1. the gas-phase dissociative ionization e⁻ + RhCp(chd) → Rh(chd) + Cp⁺ + 2 e⁻, chd: 1,3-cyclohexadiene: B2GP-PLYP-D3(BJ)//ωB97X-D3(BJ) (remark: not checked against measurements) thermodynamic threshold (T = 0 K) 13.15 eV
2. gas-phase DEA reaction CClI + e⁻ → CI⁻ + Cl: B2GP-PLYP-D3(BJ)//ωB97X-D3(BJ) (remark: not checked against measurements) thermodynamic threshold (T = 0 K) 1.61 eV
3. dissociative electron ionisation of isolated Ni(PH3) (products: Ni, PH3⁺, 2 e⁻): ωB97M-V//ωB97X-D3(BJ) (remark: not checked against measurements; unsure, as CCSD(T) disagrees; the double hybrid and the other functionals disagree) thermodynamic threshold (T = 0 K) 10.60 eV
4. gas-phase dissociative electron attachment e⁻ + InH2(NHtBu) → InH2⁻ + NHtBu: r2SCAN-D4//ωB97X-D3(BJ) (remark: not checked against measurements) thermodynamic threshold (T = 0 K) 1.49 eV
5. gas-phase dissociative electron attachment e⁻ + AlMe2(NMe2) → AlMe(NMe2)⁻ + CH3: CCSD(T)//ωB97X-D3(BJ) (remark: not checked against measurements) thermodynamic threshold (T = 0 K) 2.50 eV
6. gas-phase ion-pair dissociation e⁻ + GeF3I → GeF3⁻ + I⁺ + e⁻: PBE0-D3(BJ)//ωB97X-D3(BJ) (remark: not checked against measurements) thermodynamic threshold (T = 0 K) 9.43 eV
7. the gas-phase dissociative electron attachment e⁻ + SnMe3(NMe2) → SnMe2(NMe2) + CH3⁻: r2SCAN-D4//ωB97X-D3(BJ) (remark: not checked against measurements) thermodynamic threshold (T = 0 K) 2.58 eV
8. dissociative electron ionisation of isolated P(CF3) (products: P, CF3⁺, 2 e⁻): r2SCAN-D4//ωB97X-D3(BJ) (remark: not checked against measurements) thermodynamic threshold (T = 0 K) 11.68 eV
9. the gas-phase dissociative ionization e⁻ + Pt(CO)2 → Pt(CO) + CO⁺ + 2 e⁻: CCSD(T)//ωB97X-D3(BJ) (remark: not checked against measurements) thermodynamic threshold (T = 0 K) 15.98 eV
10. the gas-phase dissociative electron attachment e⁻ + CH2FCHF → C2H3F + F⁻, parent molecule: 1,2-difluoroethyl radical: r2SCAN-D4//ωB97X-D3(BJ) (remark: not checked against measurements) thermodynamic threshold (T = 0 K) -1.10 eV
11. gas-phase ion-pair formation e⁻ + Mo(NtBu)2Me → Mo(NtBu)Me⁻ + NtBu⁺ (rearranged) + e⁻: B2GP-PLYP-D3(BJ)//ωB97X-D3(BJ) (remark: not checked against measurements; spin-contaminated) thermodynamic threshold (T = 0 K) 10.49 eV
12. gas-phase dissociative ionization e⁻ + iPrOH → (CH3)2COH⁺ + H + 2 e⁻, parent molecule: isopropanol: B2GP-PLYP-D3(BJ)//ωB97X-D3(BJ) (remark: this method's mean absolute error is over its lab check's limit) thermodynamic threshold (T = 0 K) 9.99 eV
13. the gas-phase dissociative electron attachment e⁻ + GaH(OtBu) → GaH + OtBu⁻: PBE0-D3(BJ)//ωB97X-D3(BJ) (remark: not checked against measurements) thermodynamic threshold (T = 0 K) 0.72 eV
14. the gas-phase ion-pair formation e⁻ + NH2Br → NH2⁺ + Br⁻ + e⁻: ωB97M-V//ωB97X-D3(BJ) (remark: not checked against measurements) thermodynamic threshold (T = 0 K) 9.98 eV
15. gas-phase DEA reaction MnCl(CO)2 + e⁻ → Mn(CO)2⁻ + Cl: B2GP-PLYP-D3(BJ)//ωB97X-D3(BJ) (remark: not checked against measurements; spin-contaminated; a ground state's spin is unsure) thermodynamic threshold (T = 0 K) 3.60 eV
16. gas-phase dissociative ionization e⁻ + Si(O)MeCl → SiOCl + CH3⁺ + 2 e⁻: ωB97M-V//ωB97X-D3(BJ) (remark: not checked against measurements) thermodynamic threshold (T = 0 K) 13.44 eV